DFT results

rhombohedral ZrTeHCl (#160)
functional: r2SCAN
remark: doubtful: it includes the strain energy of another functional's geometry
formation energy: -1.3 eV per atom

orthorhombic BaAgAuSe₂ (#67), in the BaAgAuS₂ lattice
functional: r2SCAN
calculated band gap: 0.8 eV